Simulation summary

[GGA-PBEsol] B2PN, sheet, +1.6% uniaxial strain along a shortest lattice vector, other dimensions held: electron affinity χ = 3.3 eV
[SevenNet-l3i5 (machine-learned potential)] rhombohedral TiCu in R-3m, No. 166: ΔE (vs. P-6m2 phase) = 1.97 meV atom⁻¹
[GGA-PBEsol] ordered MoS1.5Se0.5, two-dimensional structure, +2.4% equibiaxial in-plane strain (remark: doubtful): E_vac − E_VBM = 5.9 eV
[GGA-PBEsol] trigonal ordered Mg0.5Zn0.5Te in P3m1, No. 156: enthalpy of formation = -0.6 eV per atom
[GGA-PBE] hexagonal Mn3Fe3GaBi in P-6m2, No. 187, ε_[0001] = -3%, uniaxial: mean atomic volume = 13 Å^3/atom
[PET-MAD-S 1.6 (machine-learned potential)] cubic LiPb2O6I in Fm-3m, No. 225, +1.5% (111) biaxial strain: E_strained − E_unstrained = 2.907 meV atom⁻¹, average in-plane stress (tensile positive) = 2.268 GPa
[GGA-PBEsol] tetragonal Fe2Pt3Ni3 in P4mm, No. 99, -1% (001) biaxial strain: mean atomic volume = 12 Å^3/atom
[MEAM (force field)] MnCo7 in P4/mmm, +2.4% biaxial strain in the (001) plane: mean atomic volume = 11 Å^3/atom
[PET-OMat-S (machine-learned potential)] InAlP2 in R3m, +1% biaxial strain in the (0001) plane: mean atomic volume = 24 Å^3/atom
[GFN1-xTB (tight binding)] monoclinic GeSi2N4 in P2_1/m, No. 11, ε_[010] = -1%, uniaxial: average electron effective mass = 0.98 m_0
[GGA-PBE] orthorhombic IrMoO5 in Amm2, No. 38: lattice constant a = 3.784 Å, b lattice parameter = 3.944 Å, c-axis length = 12.47 Å, D_calc = 6.568 g/cm³, ⟨dNN⟩ = 1.897 Å, shortest O–neighbor distance in the first coordination shell = 1.783 Å
[DFT-LDA] SiGe in P63mc, -4.5% biaxial strain in the (0001) plane: E_strained − E_unstrained = 61.26 meV atom⁻¹, average in-plane stress (tensile positive) = -11.12 GPa
[PBE+D3(BJ)] Hf2ZrS6 in P-3m1 (remark: without LO-TO splitting): highest-frequency Γ mode without LO–TO splitting = 347 cm^-1
[GGA-PBE] rhombohedral Mo3Co8Al in R3m, No. 160: mean atomic volume = 12 Å^3/atom
[PET-OMAD-S (machine-learned potential)] GaAlP2 in P-4m2: mean atomic volume = 20 Å^3/atom
[vdW-DF-cx] HfTa3C4 in Pm-3m, at 7.5 GPa: electronic density of states near the Fermi level (within about 0.2 eV) = 0.273 states/eV per atom
[rev-vdW-DF2] InPN2 in Pmmn: D_calc = 4.563 g/cm³, ⟨dNN⟩ = 1.778 Å, lattice constant a = 2.810 Å, b lattice parameter = 5.823 Å, c-axis length = 7.732 Å, mean distance between the phosphorus site and the 3 closest atoms = 1.616 Å
[GGA-PBE] rhombohedral CdAl in R-3m, No. 166 (remark: doubtful: the k-mesh, or the interpolation on it, may be too coarse): lowest zone-centre optic mode frequency (negative when imaginary) = 54.43 cm^-1
[GW (G0W0 from LDA)] cubic SrZrO3 in Pm-3m: theoretical bandgap = 5.1 eV
[GFN1-xTB (tight binding)] hexagonal diamond tin: single-crystal elastic constant C44 = 17.75 GPa
[SevenNet-0 (machine-learned potential)] germanium monosulfide (GeS), two-dimensional structure (remark: without LO-TO splitting): highest-frequency Γ mode without LO–TO splitting = 228 cm^-1
[GGA-PBEsol] SnGe2Si3N8 in Pm, +1.2% biaxial strain in the (001) plane: mean atomic volume = 12 Å^3/atom
[GGA-PBEsol] trigonal silicon carbide (SiC) in P3m1, No. 156, ε_[0001] = +2%, uniaxial: average lateral strain = -0.171 %
[r²SCAN] trigonal ordered AlP0.5As0.5 in P3m1, No. 156: lowest zone-centre optic mode frequency (negative when imaginary) = 54.17 cm^-1, average ε∞ = 7.760